Compound	System	Method	Remark	Harmonic frequency [cm^-1]
hydroxylated monoclinic HfO2(-111), with 2.3 terminal OH and 2.3 bridging OH per nm²	band of the Si-O stretch of O bonded to Hf and Si (one mode per cell) at the reacting site after the step O-H* + SiMe3Cl → O-SiMe3* + HCl, 1.3 nm² cell	DFT (PBEsol)	such values missed their lab check in r2SCAN+rVV10; the product may have lower forms	925